Simulation summary

Within r2SCAN+rVV10, niobium(V) oxide [P2$_{1}$/m] (at 600 kelvin) is found to have a cubic forces at classical thermal displacements percent of harmonic of 20, a four phonon percent of heat carrying phonons scattering of 14 and a tunnelling percent of conductivity of 19.
Within HSE06 + spin-orbit coupling, n-type carriers in Ba$_{3}$ScTe$_{5}$ [P6$_{3}$/mcm] is found to have a Seebeck coefficient at 900 K (doping 1e+18 per cm³) of 3 μV/K, a Seebeck coefficient at 900 K (doping 1e+19 per cm³) of 3 μV/K, a Seebeck coefficient at 900 K (doping 1e+20 per cm³) of 4 μV/K and a Seebeck coefficient at 900 K (doping 1e+21 per cm³) of 13 μV/K.
Within DFT-r2SCAN, Ca$_{2}$MgAsP [Cmc2$_{1}$] is found to have a highest phonon frequency of 389 cm-1, a highest longitudinal phonon frequency at gamma of 389 cm-1, a mean phonon frequency of 193 cm-1, a Debye temperature of the mean phonon frequency of 370 K, a widest phonon gap of 9 cm-1 and a zero point energy of 35.8 meV/atom.
Within DFT-r2SCAN, AgInP$_{2}$Se$_{6}$ [P$\bar{3}$1c] is found to have a Frohlich mass (hole) of 1.7 m_e and a Frohlich mass (electron) of 0.22 m_e.
(ClO$_{2}$)GeF$_{5}$ [C222$_{1}$] was studied in r2SCAN+rVV10 (remark: has imaginary modes), where its most imaginary phonon frequency equals -38 cm-1, its highest phonon frequency equals 1370 cm-1 and its highest longitudinal phonon frequency at gamma equals 1370 cm-1.
Within r2SCAN + spin-orbit coupling, holes in strontium pyrovanadate [C2/m] is found to have a Seebeck coefficient at 900 K (doping 1e+18 per cm³) of 832 μV/K, a Seebeck coefficient at 900 K (doping 1e+19 per cm³) of 633 μV/K, a Seebeck coefficient at 900 K (doping 1e+20 per cm³) of 435 μV/K and a Seebeck coefficient at 900 K (doping 1e+21 per cm³) of 242 μV/K.
Within r2SCAN and r2SCAN+rVV10, Cs$_{2}$SiP$_{2}$ [Ibam] is found to have an electronic permittivity of 5.20, an ionic permittivity of 3.93, a refractive index of 2.28, a birefringence of 0.443, a reflectance below the gap of 0.152 and an electronic polarisability of 22.5 Å³ per formula unit.
C14 CaMg$_{2}$ was studied in DFT-r2SCAN, where its highest mode slope equals 14.1 cm-1/GPa, its highest mode Gruneisen parameter equals 1.57, its least Gruneisen parameter of modes from 50 cm-1 equals 0.8 and its bulk modulus equals 32 GPa. Measurements on CaMg2 (P63/mmc) find a bulk modulus of 28.9 GPa.